{"formula": "Rb2LiRhF6", "sg": "Fm-3m", "xc": "PBEsol+DMFT", "largest lasting moment of a d shell in the paramagnet [μB]": 0.000, "largest instantaneous moment of a d shell [μB]": 0.790}
{"formula": "rhombohedral MoNi3", "sg": "R-3m, No. 166", "case": "on the lattice of MoPd3", "xc": "HSEsol", "calculated band gap [eV]": 0.00}
{"formula": "Fe2WCSn", "sg": "P4/mmm", "xc": "DFT-r2SCAN", "bulk modulus [GPa]": 194}
{"formula": "tetragonal Co2IrNi3Ga2", "sg": "P-4m2, No. 115", "case": "+1.5% biaxial strain in the (001) plane", "xc": "DFT-r2SCAN", "magnetic moment [μB/atom]": 0.59}
{"formula": "hexagonal CaAuAs", "sg": "P-6m2, No. 187", "xc": "WC", "density of states within about 0.2 eV of the Fermi level [states/eV per atom]": 0.281, "mean Fermi velocity [10⁵ m/s]": 4.497}
{"formula": "Lu3Rh2Pt", "sg": "P4/mmm", "xc": "DFT (LDA)", "remark": "doubtful", "density of states within about 0.2 eV of the Fermi level [states/eV per atom]": 0.413}
{"formula": "cubic Li2ZnSi", "sg": "F-43m, No. 216", "xc": "DFT-PBEsol", "lowest optical phonon at the zone centre (negative if imaginary) [cm⁻¹]": 226.8}
{"formula": "Sc2InS", "sg": "P63/mmc", "xc": "DFT-r2SCAN", "elastic constant C33 [GPa]": 144.2, "elastic constant C44 [GPa]": 64.13, "Poisson's ratio (Hill average)": 0.242, "longitudinal speed of sound in a polycrystal [km/s]": 5.646, "transverse speed of sound in a polycrystal [km/s]": 3.292, "elastic Debye temperature [K]": 393.9}
{"formula": "rhombohedral Ta2VFe3", "sg": "R-3m, No. 166", "xc": "SevenNet-0 (machine-learned potential)", "bulk modulus [GPa]": 171}
{"formula": "ZrPdAg", "sg": "I4mm", "xc": "WC", "volume [Å³/atom]": 17.6}
{"formula": "hexagonal MgZnSe2", "sg": "P-6m2, No. 187", "xc": "PBEsol+D3(BJ)", "formation energy [eV/atom]": -0.77}
{"formula": "monoclinic Cs2NiTe2", "sg": "C2/m, No. 12", "xc": "DFT-PBEsol", "mean distance from the Ni site to its 4 nearest neighbours [Å]": 2.525}